DFT results

crystal  case  theory  remark  molecular E_ads, negative for exothermic adsorption [eV]
bare (111) face of copper  tricarbonyl(2,3-dimethylbutadiene)ruthenium adsorbed on a full inhibitor layer of acetic acid (bound by AcOH → C2H3O2* + ½ H2; 6.7 per nm²), less one molecule per cell,, 1.48 nm² cell  rev-vdW-DF2//r2SCAN+rVV10  not checked against measurements; the inhibitors move aside, over an unknown barrier  -0.49
amorphous HfO2 surface with an OH density of 6.7 nm⁻²  tetrakis(dimethylamido)hafnium adsorbed on a full inhibitor layer of pivalic acid (bound by tBuCOOH + OH* → C5H9O2* + H2O; 3.3 per nm²), 1.19 nm² cell  rev-vdW-DF2//r2SCAN+rVV10  not checked against measurements; one patch of a glass that a learned potential made  -0.55